{"compound": "Fe7Co (411) surface", "space_group": "Im-3m", "method": "r²SCAN", "γ_surf [J/m²]": 2.67}
{"compound": "Sc2GaAs (111) surface", "space_group": "Cmcm", "method": "r²SCAN", "γ_surf [J/m²]": 0.99}
{"compound": "BaCaSi", "space_group": "Pnma", "system": "(201) surface", "method": "r2SCAN+rVV10", "γ_surf [J/m²]": 0.76}
{"compound": "MgTe (magnesium telluride)", "space_group": "Fm-3m", "system": "(311) face", "method": "r²SCAN", "remark": "perhaps lowered by a distortion", "γ_surf [J/m²]": 0.39}
{"compound": "Mg3TcN4 (110) surface", "space_group": "Pmn21", "method": "r²SCAN", "γ_surf [J/m²]": 1.23}
{"compound": "CdSnAsP (100) surface", "space_group": "I212121", "method": "r²SCAN", "γ_surf [J/m²]": 0.66}
{"compound": "chalcopyrite ZnGeSb2 (102) surface", "method": "GGA-PBEsol", "γ_surf [J/m²]": 0.61}
{"compound": "Pr12Ni6Ge (321) surface", "space_group": "Im-3", "system": "without spin polarization", "method": "r²SCAN", "remark": "perhaps lowered by a distortion", "γ_surf [J/m²]": 0.91}
{"compound": "Sr5Ir6O18 (111) surface", "space_group": "Im-3", "method": "r²SCAN", "remark": "perhaps lowered by a distortion", "γ_surf [J/m²]": 1.03}
{"compound": "AgHg2AlSe4 (103) surface", "space_group": "I-4", "method": "r²SCAN", "γ_surf [J/m²]": 0.31}
{"compound": "Ti6AuIn (210) surface", "space_group": "Pm-3", "method": "GGA-PBEsol", "γ_surf [J/m²]": 2.13}
{"compound": "CdAl4As4S (152) surface", "space_group": "Imm2", "method": "r²SCAN", "γ_surf [J/m²]": 0.76}
{"compound": "BaMnPF", "space_group": "P4/nmm", "system": "(113) surface", "method": "r²SCAN", "γ_surf [J/m²]": 0.87}
{"compound": "cubic aluminium fluoride (211) surface", "method": "r²SCAN", "γ_surf [J/m²]": 1.05}
{"compound": "Sc2NiAs (111) surface", "space_group": "Amm2", "system": "without spin polarization", "method": "r2SCAN+rVV10", "γ_surf [J/m²]": 1.40}
{"compound": "AgHg2AlTe4 (001) surface", "space_group": "I-4", "method": "r²SCAN", "γ_surf [J/m²]": 0.26}
{"compound": "Pd2In (100) surface", "space_group": "Pnma", "method": "r²SCAN", "γ_surf [J/m²]": 1.27}
{"compound": "Ti3V2Ge3 (11-22) surface", "space_group": "P63/mcm", "method": "r²SCAN", "γ_surf [J/m²]": 2.04}
{"compound": "TiGeTe6", "space_group": "C2/m", "system": "(201) surface", "method": "r2SCAN+rVV10", "γ_surf [J/m²]": 0.22}
{"compound": "In2SbTe (210) surface", "space_group": "P4/mmm", "method": "r2SCAN+rVV10", "γ_surf [J/m²]": 0.53}
{"compound": "Hf2VIr3 (11-20) surface", "space_group": "R-3m", "method": "r²SCAN", "γ_surf [J/m²]": 2.56}
{"compound": "In4Se (310) surface", "space_group": "I4/m", "method": "r2SCAN+rVV10", "γ_surf [J/m²]": 0.31}
{"compound": "Be2PbSiAs4 (112) surface", "space_group": "I-4", "method": "r²SCAN", "γ_surf [J/m²]": 0.82}
{"compound": "Cs3IO5 (112) surface", "space_group": "P4/nmm", "method": "r²SCAN", "γ_surf [J/m²]": 0.30}